Within r²SCAN, a Ga atom (bonded to 4 O; to 5 O without the defect; 2.33 Å from the defect) at an O vacancy holding one H (charge +1; as H on metal; the missing O was bonded to 1 In and 2 Ga; nearest metals Ga at 1.9 Å, In at 2.2 Å, Ga at 2.3 Å, Ga at 3.1 Å and Ga at 3.7 Å) in amorphous In-Ga oxide (In:Ga = 1:2) (remark: not checked against measurements; a learned potential made the glass; without the cell's charged background, about 0.2 eV higher per unit of positive charge; with the core hole its sign may differ) is found to have an initial-state Ga 1s binding-energy shift (relative to its element's mean in the defect-free film) of 0.40 eV and an initial-state Ga 1s binding-energy shift (relative to the same atom without the defect) of 0.48 eV.

A Ga atom (bonded to 4 O; 3.80 Å from the defect) at an O vacancy (charge 0; the missing O was bonded to 3 Ga; nearest metals Ga at 1.5 Å, Ga at 1.6 Å, Ga at 2.3 Å, In at 3.5 Å and Ga at 3.7 Å) in amorphous In-Ga oxide (In:Ga = 1:5) was studied in r²SCAN (remark: not checked against measurements; a learned potential made the glass; with the core hole its sign may differ), where its initial-state Ga 1s binding-energy shift (relative to its element's mean in the defect-free film) equals 0.43 eV and its initial-state Ga 1s binding-energy shift (relative to the same atom without the defect) equals -0.12 eV.

A Ga atom (neighbours O at 1.86, 1.89 and 1.90 Å; H at 1.57 Å; nearest metal In at 3.00 Å; 1.57 Å from the defect) at an O vacancy holding one H (charge -1; as H on metal; the missing O was bonded to 2 In, 1 Ga and 1 Zn; nearest metals In at 1.7 Å, Ga at 2.0 Å, In at 2.4 Å, Zn at 2.7 Å and Zn at 3.4 Å) in reduced-density amorphous InGaZnO<sub>4</sub> (ρ = 4.75 g cm⁻³) was studied in r²SCAN (remark: not checked against measurements; a learned potential made the glass; it may ionize in a larger cell; metals trap two of the electrons, and in HSE06 such forms are almost never as stable as charge +1; without the cell's charged background, about 0.2 eV higher per unit of positive charge; with the core hole its sign may differ), where its initial-state Ga 1s binding-energy shift (relative to its element's mean in the defect-free film) equals 0.34 eV and its initial-state Ga 1s binding-energy shift (relative to the same atom without the defect) equals 0.00 eV.

A Ga atom (bonded to 4 O; 3.04 Å from the defect) (the higher in shift of 2 such) at an O vacancy holding two H (charge 0; as two H on metals; the missing O was bonded to 3 Ga; nearest metals Ga at 1.8 Å, Ga at 2.1 Å, Ga at 2.2 Å, Ga at 3.1 Å and Zn at 3.4 Å) in a-Ga-Zn-O (cation ratio Ga:Zn = 5:1) was studied in r²SCAN (remark: not checked against measurements; a learned potential made the glass; with the core hole its sign may differ), where its initial-state Ga 1s binding-energy shift (relative to its element's mean in the defect-free film) equals 0.20 eV and its initial-state Ga 1s binding-energy shift (relative to the same atom without the defect) equals 0.18 eV.

Within r²SCAN, a Ga atom (bonded to 5 O; 3.82 Å from the defect) at an O vacancy with one H 3.7 Å away (charge -1; as H on metal; the missing O was bonded to 1 In and 2 Ga; the metals nearest to the vacant site are In at 1.5 Å, In at 2.0 Å, In at 2.4 Å, In at 3.3 Å and Ga at 3.3 Å) in a-In-Ga-O (cation ratio In:Ga = 1:1) (remark: not checked against measurements; a learned potential made the glass; it may ionize in a larger cell; metals trap two of the electrons, and in HSE06 such forms are almost never as stable as charge +1; without the cell's charged background, about 0.2 eV higher per unit of positive charge; with the core hole its sign may differ) is found to have an initial-state Ga 1s binding-energy shift (relative to its element's mean in the defect-free film) of 0.46 eV and an initial-state Ga 1s binding-energy shift (relative to the same atom without the defect) of 0.03 eV.

Within r²SCAN, a Ga atom (bonded to 4 O; 3.15 Å from the defect) at an O vacancy holding one H (charge -1; as H on metal; the missing O was bonded to 2 Ga and 1 Zn; nearest metals Ga at 1.7 Å, Zn at 2.0 Å, Ga at 2.5 Å, Zn at 3.0 Å and Ga at 3.1 Å) in amorphous Ga-Zn oxide (Ga:Zn = 2:1) (remark: not checked against measurements; a learned potential made the glass; metals trap two of the electrons; without the cell's charged background, about 0.2 eV higher per unit of positive charge; with the core hole its sign may differ) is found to have an initial-state Ga 1s binding-energy shift (relative to its element's mean in the defect-free film) of -0.06 eV and an initial-state Ga 1s binding-energy shift (relative to the same atom without the defect) of 0.14 eV.

A Ga atom (neighbours O at 1.84, 1.84 and 1.88 Å; H at 1.65 Å; nearest metal In at 3.18 Å; 1.65 Å from the defect) at an O vacancy holding two H (charge 0; as two H on metals; the missing O was bonded to 2 In, 1 Ga and 1 Zn; nearest metals Zn at 1.7 Å, Ga at 2.0 Å, In at 2.8 Å, In at 2.8 Å and In at 3.2 Å) in amorphous In-Ga-Zn-O (In:Ga:Zn = 3:2:1) was studied in r²SCAN (remark: not checked against measurements; a learned potential made the glass; includes a lasting rearrangement of the glass; with the core hole its sign may differ), where its initial-state Ga 1s binding-energy shift (relative to its element's mean in the defect-free film) equals 0.22 eV and its initial-state Ga 1s binding-energy shift (relative to the same atom without the defect) equals 0.21 eV.

Within r²SCAN, a Ga atom (bonded to 5 O; 3.28 Å from the defect) at interstitial H (charge -1; as H on metal; nearest metals Ga at 1.5 Å, Ga at 2.6 Å, Ga at 2.6 Å, In at 2.9 Å and Zn at 3.2 Å) in amorphous In-Ga-Zn-O (In:Ga:Zn = 1:4:1) (remark: not checked against measurements; a learned potential made the glass; usually not the lowest form at this charge; includes a lasting rearrangement of the glass; without the cell's charged background, about 0.2 eV higher per unit of positive charge; with the core hole its sign may differ) is found to have an initial-state Ga 1s binding-energy shift (relative to its element's mean in the defect-free film) of -0.23 eV and an initial-state Ga 1s binding-energy shift (relative to the same atom without the defect) of -0.29 eV.